{"compound": "gaseous HfCl3(OH)", "system": "name: trichloro(hydroxo)hafnium", "method": "binary-encounter-Bethe (BEB) theory on Hartree-Fock orbitals with an ωB97M-V threshold", "remark": "not checked against measurements; Hartree-Fock's electronic state may differ from DFT's", "maximum total ionisation cross section by electron impact [Å²]": 14.0, "electron energy at which the ionization cross section peaks [eV]": 76}